When awaruite (FeNi3) ((001)-plane biaxial strain: +1.2%) is calculated with DFT-HSE06, the lowest optical phonon frequency at Γ (imaginary shown as negative) is 202.6 1/cm.

When TiSn2S3Se3 (P3m1) (external pressure of 2 GPa) is calculated with DFT (LDA), the lowest optical phonon frequency at Γ (imaginary shown as negative) is 30.30 1/cm.